Q: What does r2SCAN meta-GGA give for Mg₂Pd₃O₈ (space group C2/m) (at 600 K)?
A: The phonon frequency below which 50% of the heat is carried for a grain size of 100 nm is 105 1/cm and the phonon frequency below which 90% of the heat is carried for a grain size of 100 nm is 220 1/cm.

Q: What does r2SCAN+U give for LiNbO3-type MnSnO₃ (at 300 K)?
A: The phonon frequency below which 50% of the heat is carried for a grain size of 100 nm is 94 1/cm and the phonon frequency below which 90% of the heat is carried for a grain size of 100 nm is 232 1/cm.

Task: estimate the r2SCAN+rVV10 result for Ba₂ZnP₂ (space group Ibam) (at 600 K).
Answer: phonon frequency below which 50% of the heat is carried for a grain size of 100 nm 42 1/cm and phonon frequency below which 90% of the heat is carried for a grain size of 100 nm 110 1/cm

Q: What does r2SCAN+rVV10 give for Sr5Al2As6 (space group Pbam) (at 300 K)?
A: The phonon frequency below which 50% of the heat is carried for a grain size of 100 nm is 58 1/cm and the phonon frequency below which 90% of the heat is carried for a grain size of 100 nm is 129 1/cm.